Q: What does r²SCAN + a Boltzmann size-effect model give for orthorhombic NiMgGe (space group Pnma) ((110) single crystal, in-plane transport perpendicular to [001], fully diffuse surface scattering (p = 0)) (remark: not checked against measurements; its bulk resistivity comes from a calculation that missed its lab check)?
A: The 295 K resistivity of a square nanowire, 5 nm × 5 nm cross-section is 60.9 uOhm cm, the 295 K resistivity of a square nanowire, 10 nm × 10 nm cross-section is 44.2 uOhm cm and the 295 K resistivity of a square nanowire, 20 nm × 20 nm cross-section is 35.1 uOhm cm.

Q: What does r²SCAN-D4//ωB97X-D3(BJ) give for the gas-phase dissociative electron attachment e⁻ + MoOCl(OMe) → MoCl(OMe) + O⁻ (remark: not checked against measurements)?
A: The thermodynamic threshold energy at 0 K is 5.33 eV.

Task: estimate the ωB97M-V//ωB97X-D3(BJ) result for gaseous Ni(CO)2(thf) (name: dicarbonyl(tetrahydrofuran)nickel).
Answer: Ni 3d character of the vertically ionized orbital 78 %, C 2p character of the vertically ionized orbital 8 %, C 2s character of the vertically ionized orbital 5 %, O 2p character of the vertically ionized orbital 4 % and r.m.s. radius of the orbital that loses an electron on vertical ionisation 1.2 Å

Task: estimate the LAK on r²SCAN geometries result for an In atom (neighbours O at 2.04, 2.17, 2.28, 2.45 and 2.47 Å; nearest metal Zn at 2.80 Å; 2.12 Å from the defect) with the most spin in its sphere at an O vacancy holding one H (charge 0; as H on metal; the missing O was bonded to 1 In and 2 Zn; nearest metals Zn at 1.3 Å, Zn at 2.1 Å, In at 2.1 Å, Ga at 3.1 Å and Zn at 3.7 Å) in amorphous InGaZnO4 of low density (5.53 g/cm³) (remark: not checked against measurements; a learned potential made the glass; it may ionize in a larger cell; the isotropic part lacks core polarization; this form is never the stable one in HSE06).
Answer: isotropic hyperfine constant A_iso of ¹¹⁵In 4105 MHz, A_min(¹¹⁵In) (hyperfine principal value of smallest magnitude) 4032 MHz, middle eigenvalue of the In-115 hyperfine matrix (ordered by magnitude) 4039 MHz and principal value of A(¹¹⁵In) with the largest magnitude 4245 MHz

Task: estimate the HSE06 result for Sn-doped t-Hf₀.₅Zr₀.₅O₂ (P42/nmc) with 6.25% cation substitution and 3.12% of O sites vacant, the vacancies left uncompensated (zero external stress, random alloy modelled by one Hf₁₅Zr₁₅Sn₂O₆₂ SQS) (remark: not checked against measurements; the tetragonal cell is distorted, and is tetragonal only on average).
Answer: calculated band gap E_g (counting any defect levels) 3.91 eV

Task: estimate the RPBE//rev-vdW-DF2 result for Mo((CH3)3CN)2(N(CH3)2)2 adsorbed on Mo(110) precovered with 9.1 NH per nm² (slab cell with a surface area of 1.75 nm²) (remark: the same calculation in rev-vdW-DF2 missed its lab check on clean surfaces; it may split as it lands; it binds differently on the clean surface).
Answer: adsorption energy penalty vs. the clean surface (positive = weaker binding) 1.05 eV

Q: What does binary-encounter-Bethe (BEB) theory on Hartree-Fock orbitals with an ωB97M-V threshold give for gaseous ZnEt(NEt2) (name: (diethylamido)(ethyl)zinc) (remark: not checked against measurements)?
A: The total electron-impact ionization cross section at 8 eV is 0.145 Å², the total electron-impact ionization cross section at 10 eV is 0.611 Å², the total electron-impact ionization cross section at 12 eV is 1.28 Å², the total electron-impact ionization cross section at 15 eV is 3.06 Å², the total electron-impact ionization cross section at 20 eV is 7.53 Å² and the total electron-impact ionization cross section at 30 eV is 14.3 Å².

Q: What does PBE0-D3(BJ) give for gaseous Ni(PMe3)2?
A: The central-atom-to-ligand Ni-P distance is 2.100 Å, the IAO partial charge of the central Ni atom is -0.28 e and the net atomic charge of the central nickel atom by Bader partitioning is -0.17 e.

Q: What does a collision-limit estimate on r²SCAN-D4//PBE0-D3(BJ) with Lindemann falloff give for the gas-phase reaction Al(acac)Cl2 → AlCl2 + acac (acac: acetylacetonate) (remark: not checked against measurements)?
A: The upper-limit log10 k (k in s⁻¹) at 300 °C with 100 Pa of N₂ as bath gas is -31.0.

Q: What does DD-RSH-CAM give for F on N's site in wurtzite GaN (space group P63mc)?
A: The r_min(F–Ga), charge state q = +2 is 2.17 Å, the off-center displacement of F (charge state +2) is 0.02 Å, the r_min(F–Ga), charge state q = 0 is 1.92 Å and the off-center displacement of F (charge state 0) is 1.11 Å.

Task: estimate the BEEF-vdW on rev-vdW-DF2 geometries result for an ordered monolayer of the sulfonic acid C8H18O3S (R-SO3H → RSO3* + ½ H2, R = octyl) on bare W(110) (4.04 molecules per nm², 2 per cell) (remark: this kind of calculation missed its lab check; such changes were mostly too negative).
Answer: work-function modification Δϕ due to the coating -3.17 eV

Task: estimate the ωB97M-V//r²SCAN+rVV10 result for the reaction O-H* + SiMe3(NEt2) → O-SiMe3* + HNEt2 (SiMe3(NEt2) = (diethylamino)trimethylsilane) on amorphous HfO₂ with 6.7 OH/nm² (in-plane cell area 1.19 nm²) (remark: not checked against measurements; one patch of a glass that a learned potential made).
Answer: E(adsorbed products) − E(separated reactants) -1.44 eV, net reaction energy with reactants and products at infinite separation -0.77 eV, ΔE_rxn (separated reactants → separated products, surface annealed) -0.86 eV and E_des of the gaseous product 0.67 eV

Task: estimate the r²SCAN+rVV10 result for an adatom of In on free-standing monolayer InSe (remark: depends on the cell's size; such values missed their lab check).
Answer: (0/−1) thermodynamic transition level above the valence band edge 2.25 eV, (0/−1) thermodynamic transition level below the conduction band edge -0.18 eV and vacuum-referenced (0/-1) charge transition level -4.02 eV

Task: estimate the r²SCAN+rVV10 result for WF6 adsorbed on a full inhibitor layer of (dimethylamino)trimethylsilane (bound by SiMe3(NMe2) + H* → SiC3H9* + C2H7N; 2.8 per nm²) on amorphous SiO₂ with 4.1 OH/nm² (in-plane cell area 1.45 nm²) (remark: not checked against measurements; one patch of a glass that a learned potential made; the slab has a lower form).
Answer: E_ads of the molecule (negative = bound) -0.34 eV

Task: estimate the optB88-vdW//rev-vdW-DF2 result for cyclo[CH(SiH₂)CHCHCHCH](ad) → C5H5(ad) + SiH₂(ad) on MoSi₂(112) (tetragonal, Si-terminated, C5H5 = cyclopentadienyl) (remark: the same calculation in rev-vdW-DF2 missed its lab check; the surface itself rearranges; no saddle, as the path falls straight to the products).
Answer: maximum energy along the proposed reaction path, relative to the adsorbed reactant 0.95 eV

Task: estimate the RPBE//rev-vdW-DF2 result for the reaction AlH2(acac)* → AlH2* + acac* on Cu(111) (acac: acetylacetonate) (remark: this method puts whole depositions too far uphill).
Answer: reaction energy E_rxn, non-interacting separate adsorbates 2.23 eV

Task: estimate the scalar-relativistic r²SCAN result for an isolated pair of neutral Zn and Hg atoms (lowest electronic state found, relative to the separate atoms) (remark: not checked against measurements).
Answer: pair potential V(r) at r = 0.35 Å 8358.7 eV, pair potential V(r) at r = 0.4 Å 5718.9 eV, pair potential V(r) at r = 0.45 Å 4042.0 eV, pair potential V(r) at r = 0.5 Å 2905.5 eV, pair potential V(r) at r = 0.6 Å 1528.9 eV and pair potential V(r) at r = 0.7 Å 850.7 eV

Task: estimate the optB88-vdW//rev-vdW-DF2 result for the decomposition of adsorbed SiH₂Cl to adsorbed SiHCl and adsorbed H on silicon-terminated TiSi(210) (indexed with b < c < a) (remark: not checked against measurements).
Answer: reaction energy E_rxn, non-interacting separate adsorbates 0.12 eV

Task: estimate the r²SCAN+rVV10 result for Hf-substituted perovskite SrTiO₃ (1 Hf on Ti sites per 4 formula units) (epitaxial (111) film, misfit strain -2%, P1 symmetry, a ≤ b ≤ c in pseudocubic notation) (remark: not checked against measurements; for one orientation of the dopants; the cell is polar, so this may be a frozen ferroelectric's response; omits the quantum motion that keeps real SrTiO3 non-polar; includes local shifts around the defects).
Answer: ionic dipole moment per unit volume from formal charges 6.2 μC/cm²

Task: estimate the transition-state theory on HSE06-D3(BJ)//r²SCAN+rVV10 result for the reaction O-H* + MoO2Cl2 → O-MoO2Cl* + HCl at a full inhibitor layer of bis(dimethylamino)dimethylsilane (bound by SiMe2(NMe2)2 + H* → SiC4H12N* + C2H7N; 2.3 per nm²), less one molecule per cell, on hydroxylated ZrO₂(1̄11) in the monoclinic phase, with 4.5 bridging OH/nm² (1.33 nm² slab cell, gas phase at 10 Pa) (remark: not checked against measurements; from a constrained structure, not a true saddle; the true top may be higher; with estimated vibrations).
Answer: Arrhenius E_a of the reaction from the adsorbed state at 400 °C 0.58 eV, log10 of the rate constant from the adsorbed state in s⁻¹ at 400 °C 8.9, log10 of the reverse rate constant in s⁻¹ at 400 °C 9.7 and base-10 logarithm of the reactive sticking coefficient, 400 °C 0.0

Q: What does HSE06 give for Na migration by the interstitial mechanism in wurtzite AlN (space group P63mc) (path: the lowest for long-range travel within one plane, charge +1) (remark: depends on the cell's size; not checked against measurements)?
A: The lowest principal value of the elastic dipole difference, saddle point minus orientation-averaged ground state (positive = expansive) is -0.8 eV, the ΔP_2 (ΔP_1 ≤ ΔP_2 ≤ ΔP_3), principal values of the saddle-point elastic dipole minus the orientation-averaged ground-state dipole, positive = expansive is -0.6 eV and the maximum eigenvalue of the elastic dipole difference P_saddle − ⟨P_gs⟩, with ⟨ ⟩ the average over orientations (positive = expansive) is 16.0 eV.

Task: estimate the r²SCAN+rVV10 result for a full inhibitor layer of benzenethiol (bound by PhSH → C6H5* + S* + ½ H2) on bare Ru(0001) (1.57 nm² cell, 1.9 molecules per nm²) (remark: this method missed its lab check on layers' densities and losses; the first product reacted further; this form may be reached only by further steps).
Answer: mean reaction energy, ΔE_rxn, per molecule -4.87 eV and re-adsorption reaction energy of the least strongly bound molecule -4.58 eV

Task: estimate the r²SCAN+rVV10//rev-vdW-DF2 result for MoOCl adsorbed on Mo/N-terminated β-Mo2N(001) (remark: the same calculation in rev-vdW-DF2 missed its lab check on binding energies).
Answer: ΔG_ads (harmonic approximation, 200 °C, 10 Pa) -4.43 eV, ΔG_ads (harmonic approximation, 300 °C, 10 Pa) -4.12 eV and ΔG_ads (harmonic approximation, 400 °C, 10 Pa) -3.82 eV

Q: What does CCSD(T)//ωB97X-D3(BJ) give for gaseous RhMe (name: methylrhodium) (remark: not checked against measurements; spin-contaminated)?
A: The anion VDE is 0.95 eV.

Task: estimate the ωB97X-D3(BJ) result for the transition state of the gas-phase reaction MoOF4 + cyclo[NHSiH2NHSiH2] → MoO(NHSiH2NHSiH2F)F3 (singlet path; second reactant: a molecular model of a silazane ring of two Si; surface modeled: silicon nitride).
Answer: breaking molybdenum–fluorine bond distance 2.02 Å, bond order (Mayer) of the Mo–F bond undergoing cleavage 0.59, breaking silicon–nitrogen bond distance 1.84 Å, bond order (Mayer) of the Si–N bond undergoing cleavage 0.81, forming Mo–N bond length 2.17 Å and BO_Mayer(Mo–N) of the forming bond 0.59

Task: estimate the ωB97M-V/C-PCM//B3LYP-D4 with no outer waters and a literature proton hydration energy result for the complexation of [WO₂Cl(OH)(H₂O)₂] by Cl⁻ in water that consumes H⁺ and yields [WO₂Cl₂(H₂O)₂] plus H₂O (remark: not checked against measurements, and ωB97M-V/SMD's mean absolute error on binding constants is 8.1 log units).
Answer: log K at 25 °C -2.8

Q: What does r2SCAN give for Ir (space group Fm-3m) (in tension along [111], other stresses relaxed)?
A: The volumetric strain at a tensile strain of 1% is 0.6 %, the volumetric strain at a tensile strain of 2.5% is 1.5 %, the volumetric strain at a tensile strain of 5% is 3.2 % and the volumetric strain at a tensile strain of 7.5% is 4.9 %.

Task: estimate the LAK on r²SCAN geometries result for a Ga atom (neighbours O at 1.86, 1.90 and 1.91 Å; H at 1.59 Å; nearest metal Zn at 2.90 Å; 1.59 Å from the defect) at an O vacancy holding two H (charge +2; as one H on metal and a hydroxyl; the missing O was bonded to 1 Ga and 3 Zn; nearest metals Ga at 1.8 Å, Zn at 2.1 Å, Zn at 2.3 Å, Zn at 2.8 Å and Zn at 3.3 Å) in a-In–Ga–Zn–O with cation ratio In:Ga:Zn = 1:3:6 (remark: such values missed their lab check; a learned potential made the glass; the structure isn't a minimum in HSE06).
Answer: nuclear quadrupole coupling constant C_Q of ⁷¹Ga -11.0 MHz and electric-field-gradient (EFG) asymmetry η 0.39

Task: estimate the rev-vdW-DF2 result for the reaction Ti(N(CH3)2)2(NH)* → Ti(N(CH3)2)2N* + H* on N/Ti-terminated TiN(100).
Answer: transition-state N–H bond length for the bond being broken 1.37 Å, TS imaginary mode frequency with a frozen slab (absolute value) 1422 cm^-1, net Bader charge of the adsorbate at the transition state -0.33 e and ZPE correction to the forward barrier -0.08 eV

Q: What does r²SCAN+rVV10 give for Ruddlesden-Popper-type Sr₂TiO₄ ((001)-oriented film under +2% biaxial strain, space group I4/mmm) (remark: not checked against measurements)?
A: The proportion of the valence band edge derived from oxygen states is 0.98 and the relative contribution of Ti orbitals to the CB edge is 0.95.

Task: estimate the r²SCAN+rVV10 result for monoclinic (P21/c) Hf0.5Zr0.5O2 with W on 12.5% of the cation sites and compensating vacancies on 6.25% of the cation sites (stress-free, one quasi-random Zr14Hf12W4O64 cell).
Answer: lattice angle β 99.6 ° and volume/cation 34.40 Å³

Q: What does r²SCAN+rVV10 give for one Pb atom on free-standing monolayer graphene with a V2 defect singly H-terminated at all 4 rim sites (remark: not checked against measurements)?
A: The through-sheet diffusion barrier from where the atom lands is 3.93 eV and the through-plane migration barrier across the sheet from the deepest site is 4.00 eV.